crystal  space group  system  method  N(E) within ~0.4 eV of EF [states/eV per atom]
MgNi2O4  I41/a  no spin  LDA+U  0.656